Calculated properties

Compound; Symmetry; Case; Functional; Remark; Result
bilayer of MoSiGeN4 (N-Si-N-Mo-N-Ge-N from the bottom) in AbBcBbA CaAbAaC stacking; -; stacking order: bottom → top, anions: uppercase; optB86b-vdW; not checked against measurements; calculated band gap 0.69 eV
a free-standing (011) film of 8 cation layers cut from polar orthorhombic (Pca21) HfO2; -; polar axis c, with 3 × (O replaced by 2 F) on each face per 37 Å² cell; r2SCAN+rVV10; "not checked against measurements; includes the effect of the field from its faces' net charge; the bare film is only metastable"; energy change from the bare film (per O replaced by 2 F, taking up HF and giving off H2O, negative if favorable) -2.191 eV
fluorinated (111) surface of cubic bixbyite Y2O3 with 3.1 bridging F atoms per nm²; -; "C atom (in C3H9Si; bonded to 3 H and Si; C-Si 1.87 Å; one of 2 alike) of reacted SiMe3Cl (split into C3H9Si (on O) and Cl (on Y)), coverage 0.52 × 10¹⁴ cm⁻²"; r2SCAN+rVV10; other products may be lower; "shortest bond length C-H 1.09 Å; longest bond length C-H 1.10 Å; height above the adsorbate-free surface's top heavy atom 2.2 Å"
a-Ga-Zn-O (cation ratio Ga:Zn = 1:1); -; "Zn atom (bonded to 4 O; 1.91 Å from the defect) at an O vacancy (charge +2; the missing O was bonded to 1 Ga and 2 Zn; nearest metals Zn at 1.9 Å, Ga at 2.4 Å, Zn at 2.4 Å, Ga at 2.7 Å and Zn at 2.8 Å)"; r2SCAN; "such values missed their lab check; a learned potential made the glass; the sign means little, as η is near 1"; "quadrupole coupling C_Q of ⁶⁷Zn 15.5 MHz; field-gradient asymmetry η 0.90"
CoCp2 adsorbed on bare Pd(111); -; adsorbed as the whole molecule, 0.95 per square nanometre; r2SCAN+rVV10; partly dissociated, with a bond stretched by over 18%; "shortest bond from adsorbate Co to surface Pd 2.43 Å; shortest bond from adsorbate C to surface Pd 2.14 Å; largest change in Co-C bond length on adsorption 1.355 Å; largest change in C-C bond length on adsorption 0.058 Å; largest change in C-H bond length on adsorption 0.016 Å"
(101) surface of α-cristobalite SiO2 with 4.9 Q³ silanols per nm²; -; "reaction Sn-O-H* + Sn(NMe2)4 → Sn-O-Sn(NMe2)3* + HNMe2 (next cycle's ligand exchange; following O-H* + SnCl4 → O-SnCl3* + HCl and then O-SnCl3* + H2O → O-SnCl2(OH)* + HCl and then O-SnCl2(OH)* + H2O → O-SnCl(OH)2* + HCl and then O-SnCl(OH)2* + H2O → O-Sn(OH)3* + HCl; the grafted Sn is bonded to one O and one OH of the surface), computational cell spanning 1.63 nm^2"; HSE06-D3(BJ)//r2SCAN+rVV10; "not checked against measurements; the starting surface has a lower form"; "adsorption energy before reaction (negative if bound) -1.83 eV; reaction energy (from the separated reactants to the separated products) -1.14 eV; reaction energy (from the separated reactants to the separated products, at the best site found) -1.57 eV; reaction energy (from the separated reactants to the adsorbed products, before desorption) -2.46 eV; desorption energy of the gaseous product 1.33 eV"
α-AlF3(01-12) at its sixfold-coordinated site; -; reaction Al* + F* + H2O(g) → Al(OH)* + HF(g) at a top Al atom (originally bonded to 6 F), in-plane supercell area: 1.92 nm2; RPBE//r2SCAN+rVV10; not checked against measurements; reaction energy of the ligand's uptake 0.18 eV
WN; Pm-3m; Hf in solid solution, chemical potentials bounded by the elemental phases or spontaneous vacancy formation, competing compounds not considered; PBEsol on r2SCAN geometries; "not checked against measurements; this route is in doubt"; "equilibrium activation energy of diffusion as an interstitial, from its most stable site (W-rich) 6.39 eV; equilibrium activation energy of diffusion as an interstitial, from its most stable site (N-rich) 6.75 eV"
gas-phase abstraction from RhH(PF3)4 by atomic chlorine to form Rh(PF3)4 and HCl; -; -; transition-state theory with Eckart tunneling on PW6B95-D3(BJ)//ωB97X-D3(BJ); "not checked against measurements; in ωB97M-V at 300 °C it's limited by collisions, so only an upper bound; overstated, as the saddle lies below the reactants"; "log10 of the rate constant in cm³ molecule⁻¹ s⁻¹ (100 °C, high-pressure limit) -9.4; log10 of the rate constant in cm³ molecule⁻¹ s⁻¹ (200 °C, high-pressure limit) -9.4; log10 of the rate constant in cm³ molecule⁻¹ s⁻¹ (300 °C, high-pressure limit) -9.3; log10 of the rate constant in cm³ molecule⁻¹ s⁻¹ (400 °C, high-pressure limit) -9.3"
reaction Ru(acac)3* → Ru(CH3C(O)CC(CH3)O)(acac)2* + H* on Al-terminated RuAl(100) precovered with 2.5 CH3 per nm²; -; 1.61 nm² cell, acac: acetylacetonate; harmonic transition-state theory on optB88-vdW//rev-vdW-DF2; "the same calculation in rev-vdW-DF2 missed its lab check on clean surfaces' barriers; may be too fast, as any rise to the separated fragments isn't counted"; "log10 of the forward rate constant in s⁻¹ (200 °C) -9.2; log10 of the forward rate constant in s⁻¹ (300 °C) -5.4; log10 of the forward rate constant in s⁻¹ (400 °C) -2.8"
a-In-Ga-O (cation ratio In:Ga = 2:1); -; "O atom (bonded to 1 In and 2 Ga; 2.22 Å from the defect) at interstitial H (charge -1; as H on metal; nearest metals In at 1.8 Å, In at 2.0 Å, Ga at 2.4 Å, Ga at 3.3 Å and Ga at 3.6 Å)"; r2SCAN; "such values missed their lab check; a learned potential made the glass; usually not the lowest form at this charge"; "quadrupole coupling C_Q of ¹⁷O 4.58 MHz; field-gradient asymmetry η 0.48"
gas-phase dissociative ionization e⁻ + Hf(NHMe)(NMe2)3 → Hf(NMe2)3 + NHMe⁺ (rearranged) + 2 e⁻; -; -; r2SCAN-D4//ωB97X-D3(BJ); not checked against measurements; thermochemical threshold energy at 0 K 10.25 eV
non-crystalline SiC hydrogenated to 42 at.% H (cell formula Si40C44H60); -; reaction Si-H + HBr → Si-Br + H2 of one molecule with one Si-H bond, at one 1.49 Å bond picked as typical, with the attacked Si bonded to 2 H and 2 C, and the leaving H to 1 Si, before the molecule comes; r2SCAN+rVV10; the glass is a bond-switching model; "Bader charge of the attacked Si 2.69 e; Bader charge of the leaving H -0.68 e"
Sb impurity at the bcc-Mo Σ13(510)[001] STGB; -; A = 0.76 nm² per solute; RPBE; the same calculation in r2SCAN missed its lab check; segregation energy from a substitutional site in bulk Mo (negative if bound) (most stable site) -1.10 eV
a-Ga-Zn-O (cation ratio Ga:Zn = 1:5); -; "O atom (bonded to 4 Zn; 2.87 Å from the defect) at an O vacancy (charge 0; the missing O was bonded to 4 Zn; nearest metals Zn at 1.6 Å, Zn at 1.7 Å, Zn at 1.7 Å, Zn at 2.0 Å and Zn at 3.1 Å)"; r2SCAN; "not checked against measurements; a learned potential made the glass; with the core hole its sign may differ"; "initial-state O 1s binding-energy shift (relative to its element's mean in the defect-free film) 0.03 eV; initial-state O 1s binding-energy shift (relative to the same atom without the defect) 0.00 eV"
4H-SiC; -; complex of boron on the carbon site and chlorine on the carbon site (B_C–Cl_C), 4H polytype, charge -1, spin 1/2, on the hexagonal site of C and the quasi-cubic site of C, about C1 symmetry, nucleus: Cl with 3 Si at 2.20 to 2.45 Å, part of the defect, 2.45 Å from the atom with the most spin; HSE06; "the isotropic part lacks core polarization; in a test radical the isotropic part was over 25% off the all-electron value"; "principal ³⁵Cl hyperfine value (smallest in size) 39.3 MHz; principal ³⁵Cl hyperfine value (middle in size) 39.5 MHz; principal ³⁵Cl hyperfine value (largest in size) 47.0 MHz"
gas-phase reaction GeCl2(OCH3)2 + CH3OH → GeCl(OCH3)3 + HCl; -; -; transition-state theory with Eckart tunneling on ωB97M-V//ωB97X-D3(BJ); this method missed its lab check on rates; "log10 of the reaction probability per collision (100 °C, high-pressure limit) -13.2; log10 of the reaction probability per collision (200 °C, high-pressure limit) -11.6; log10 of the reaction probability per collision (300 °C, high-pressure limit) -10.5; log10 of the reaction probability per collision (400 °C, high-pressure limit) -9.7"
α-Al2O3; R-3c; Pb on Al's site, in its lowest form at each charge; r2SCAN; not checked against measurements; relaxation volume (charge 0) 15.7 Å³
amorphous Ti45Si30N25 (a-Ti45Si30N25); -; melt-quenched, static structure; PBEsol + Kubo-Greenwood; "the same calculation in r2SCAN missed its lab check on glasses; quenched so fast that a real film may be bonded otherwise; a learned potential made the glass"; residual resistivity 211 μΩ cm
Ni substituting for Si at the (131) twin boundary in C54 TiSi2; -; one solute atom per 0.73 nm², with a the shortest axis and c the longest; PBEsol; not checked against measurements; Rice-Wang change in the work of separation per solute atom (negative if embrittling) (solute at its most stable site on either fracture surface) 0.38 eV
wurtzite AlN; P63mc; S on N's site next to interstitial N, in its lowest form at each charge; DD-r2SCAN; "the pair may not be bound; not checked against measurements"; "transition level above valence band (+1/0) 1.92 eV; pressure coefficient of the transition level's height above the valence band (+1/0) 5 meV/GPa; pressure coefficient of the transition level's depth below the conduction band (+1/0) 39 meV/GPa"
oxidation of the Si-Si bond in the silicon cluster model SiH2(SiH3)-SiH3 by H2O2 in aqueous solution; -; 6 more waters included explicitly, 1 mol dm⁻³ etchant, oxidation proceeds stepwise; ωB97M-V/SMD//B3LYP-D4; this method missed its lab check; "electronic energy of the reactant complex relative to the separated reactants -21.7 kJ/mol; electronic energy of the first transition state relative to the separated reactants (Si-O forms) 38.3 kJ/mol; electronic energy of the intermediate relative to the separated reactants (with the bond whole) 35.0 kJ/mol; electronic energy of the second transition state relative to the separated reactants (Si-O forms, Si-Si breaks, O-O breaks and H transfer) 69.3 kJ/mol; electronic energy of the product complex relative to the separated reactants -515.1 kJ/mol"
zinc-blende InP; F-43m; Pt on In's site, net spin 3 μB at charge 0 and 2 μB at charge -1; DD-r2SCAN; "the spin is unsure; such values missed their lab check"; "relaxation energy (charge 0, from the geometry of charge -1) 0.21 eV; Huang Rhys factor (charge 0, from the geometry of charge -1) 17; effective phonon energy (charge 0, along the 0/-1 configuration coordinate) 11 meV; relaxation energy (charge -1, from the geometry of charge 0) 0.18 eV; Huang Rhys factor (charge -1, from the geometry of charge 0) 15; effective phonon energy (charge -1, along the 0/-1 configuration coordinate) 11 meV"
CH3CH(CH3)OH* → CH3CH(CH3)O* + H* step on an Rh(111) slab with 2.5 Me-amd per nm² already adsorbed; -; 1.57 nm² cell, Me-amd: N,N'-dimethylacetamidinate; RPBE//rev-vdW-DF2; "it binds differently on the clean surface; the clean surface's cell may differ in width"; energy of the transition state less that on the clean surface, both relative to the gas 0.61 eV
bare monoclinic ZrO2(-111); -; "Cl atom (bonded to Mo, and to Zr of the surface; Cl-Mo 2.59 Å, Cl-surface Zr 2.68 Å) of intact adsorbed MoOCl4, coverage 0.75 per nm²"; HSE06 ΔSCF on r2SCAN+rVV10 geometries; "not checked against measurements; partly dissociated, with a bond stretched by over 18%"; core-level Cl 2p3/2 binding-energy shift (relative to Cl bonded to Mo in gaseous MoOCl4) -2.21 eV
a-In-Zn-O (cation ratio In:Zn = 1:3); -; "Zn atom (with a share of the trapped electrons; neighbours O at 1.98, 2.01 and 2.08 Å; nearest metal In at 2.68 Å; 1.86 Å from the defect) at an O vacancy holding one H (charge -1; as H on metal; the missing O was bonded to 1 In and 3 Zn; nearest metals Zn at 1.9 Å, Zn at 2.0 Å, Zn at 2.1 Å, In at 2.2 Å and Zn at 3.1 Å)"; LAK ΔSCF on r2SCAN geometries; "not checked against measurements; a learned potential made the glass; it may ionize in a larger cell; metals trap two of the electrons, and in HSE06 such forms are almost never as stable as charge +1; without the cell's charged background, about 0.2 eV higher per unit of positive charge"; core-level Zn 2p binding-energy shift (relative to its element's mean in the defect-free film) -0.27 eV
the reaction SiH3CH3* → SiH2CH3* + H* on Si-terminated NbSi2(10-12) precovered with 13.7 Si per nm²; -; 1.53 nm² cell; harmonic transition-state theory on RPBE//rev-vdW-DF2; the layer has a lower arrangement that the search missed; "log10 of the backward rate constant in s⁻¹ (300 °C, per site at unit coverages) -2.4; log10 of the reaction probability per collision from the gas (300 °C) -12.6"
Zn solute at the Σ5(310)[001] STGB in fcc Al; -; A = 1.01 nm² per solute; RPBE; the same calculation in r2SCAN missed its lab check; segregation energy from a substitutional site in bulk Al (negative if bound) (most stable site) -0.13 eV
RhAl(110) / SiO2(0001) α-quartz (O-terminated) coincidence interface containing interstitial B; -; one solute per 1.25 nm² of interface, lattice-matched at 10:6 surface cells with a 0° twist, mismatch strain of 0.9% and -1.1% taken up by SiO2; r2SCAN; "this method missed its lab check; an idealized interface, with no sites tried inside the SiO2; the partner has distorted; a lower structure may exist; the fracture surfaces are metastable; the conductor would break within itself first; the bare oxygen-rich face may have a lower form"; "Rice-Wang change in the work of separation per solute atom (negative if embrittling) (solute on the RhAl fracture surface) 0.52 eV; change in the work of separation per area (solute on the RhAl fracture surface) 0.07 J/m²"
[Sb(O2)(OH)5]²⁻ dissolved in water; -; "octahedral, singlet, ligand bound by 1 O; ligand, in any protonation state: peroxide"; ωB97M-V/SMD//B3LYP-D4 with no outer waters; -; "Wiberg bond order from Sb to the ligand's O 0.56; lowest Wiberg bond order from Sb to hydroxide 0.54; highest Wiberg bond order from Sb to hydroxide 0.59"
second TS in the oxidation of the In-As linkage of the In(OH)2(H2O)-AsH2 InAs cluster by H2O2 in aqueous solution; -; "6 further explicit waters, etchant at 1 mol/L, multistep oxidation; at this point: As-O forms, In-As breaks, O-O breaks and H transfer"; ωB97M-V/SMD//B3LYP-D4; probably too high, as this functional overestimates saddles with a long O-O bond; "In-As Wiberg bond order (bond to the leaving group) 0.56; intrinsic atomic orbital charge on the central In 1.37 e; intrinsic atomic orbital charge on the leaving As -0.12 e"
TiAl3; I4/mmm; cleavage fracture on (101) planes, D0₂₂-type, symmetric Al termination, interplanar gap at the cut 0.87 Å; r2SCAN+rVV10 on r2SCAN geometries; "not checked against measurements; r2SCAN probably overstates the clean faces' magnetism"; "relaxed work of separation (both faces together, in the 1×1 cell) 4.34 J/m²; rigid work of separation (both faces together, unrelaxed) 4.52 J/m²; peak traction (in rigid separation, estimated at r2SCAN's peak opening) 25.7 GPa"